{"compound": "trigonal Au-Cu-Sn compound AuCuSn2 (10-10) surface", "space_group": "No. 164", "system": "3.7 Å film", "method": "optB88-vdW", "remark": "doubtful", "density of states within about 0.2 eV of the Fermi energy [states/eV per atom]": 0.532}
{"compound": "orthorhombic ordered Zr0.5Ti0.5Si (010) surface", "space_group": "No. 31", "system": "20.1 Å film", "method": "DFT (PBE)", "density of states within about 0.2 eV of the Fermi energy [states/eV per atom]": 0.480}
{"compound": "cubic Te", "space_group": "No. 221", "method": "RPBE", "density of states within about 0.2 eV of the Fermi energy [states/eV per atom]": 0.599, "mean magnitude of the group velocity on the Fermi surface [10⁵ m/s]": 15.13}
{"compound": "Au", "space_group": "Fm-3m", "system": "(111) surface, 7.0 Å film", "method": "DFT (PBE)", "remark": "doubtful", "density of states within about 0.2 eV of the Fermi energy [states/eV per atom]": 0.309}
{"compound": "orthorhombic Ni4As3Bi (100) surface", "space_group": "No. 44", "system": "7.3 Å film", "method": "DFT (PBEsol)", "density of states within about 0.2 eV of the Fermi energy [states/eV per atom]": 0.555}
{"compound": "ThGe2", "space_group": "I41/amd", "method": "r2SCAN+SOC", "density of states within about 0.2 eV of the Fermi energy [states/eV per atom]": 0.516}
{"compound": "orthorhombic cobalt nickel silicide (Co2NiSi6)", "space_group": "No. 71", "method": "DFT (LDA)", "density of states within about 0.2 eV of the Fermi energy [states/eV per atom]": 0.207}
{"compound": "hexagonal Mo-Ru compound MoRu", "space_group": "No. 187", "method": "r2SCAN+SOC", "density of states within about 0.2 eV of the Fermi energy [states/eV per atom]": 0.842, "mean magnitude of the group velocity on the Fermi surface [10⁵ m/s]": 5.254}
{"compound": "tetragonal Nb2VCN2", "space_group": "No. 139", "method": "PW91", "density of states within about 0.2 eV of the Fermi energy [states/eV per atom]": 0.570}
{"compound": "monoclinic Al-Cu compound Al2Cu (100) surface", "space_group": "No. 12", "system": "11.9 Å film", "method": "DFT (PBEsol)", "density of states within about 0.2 eV of the Fermi energy [states/eV per atom]": 0.319}
{"compound": "tetragonal Ru-Co-Al compound RuCoAl2 (110) surface", "space_group": "No. 123", "system": "4.1 Å film", "method": "DFT (PBE)", "density of states within about 0.2 eV of the Fermi energy [states/eV per atom]": 1.489}
{"compound": "NiSe", "space_group": "R3m", "system": "(11-20) surface, 4.9 Å film", "method": "DFT (PBEsol)", "density of states within about 0.2 eV of the Fermi energy [states/eV per atom]": 0.720}
{"compound": "tetragonal ordered Hf0.5Ti0.5N (110) surface", "space_group": "No. 123", "system": "4.3 Å film", "method": "DFT (r2SCAN)", "density of states within about 0.2 eV of the Fermi energy [states/eV per atom]": 0.494}
{"compound": "hexagonal Pd2Ge (10-10) surface", "space_group": "No. 189", "system": "5.8 Å film", "method": "DFT (PBEsol)", "density of states within about 0.2 eV of the Fermi energy [states/eV per atom]": 0.337}
{"compound": "monoclinic Co-Pd compound CoPd (001) surface", "space_group": "No. 12", "system": "8.7 Å film", "method": "DFT (r2SCAN)", "density of states within about 0.2 eV of the Fermi energy [states/eV per atom]": 0.786, "spin polarization around the Fermi energy [%]": -66.40, "largest local magnetic moment (spin contribution) [Bohr magnetons]": 2.166}
{"compound": "monoclinic Pd-Ni compound Pd2Ni3", "space_group": "No. 12", "method": "DFT (PBE)", "density of states within about 0.2 eV of the Fermi energy [states/eV per atom]": 1.620, "spin polarization around the Fermi energy [%]": -80.25, "largest local magnetic moment (spin contribution) [Bohr magnetons]": 0.769}